Computed values

| crystal | system | method | remark | highest H vibrational frequency in the harmonic approximation [1/cm] | Bader atomic charge of H [e] |
|---|---|---|---|---|---|
| one H substituting for O in amorphous In-Ga-Sn oxide (In:Ga:Sn = 4:1:1) | charge -1, with H bonded to In at 1.73 Å, and 2.54 Å from the nearest O | r²SCAN | a learned potential made the glass; this method's wavenumbers just missed their lab check | 1764 | -0.37 |
| a-Ga2O3:H_i | charge -1, with H bonded to Ga at 1.55 Å, and 2.29 Å from the nearest O | r²SCAN | a learned potential made the glass; this method's wavenumbers just missed their lab check | 1944 | -0.38 |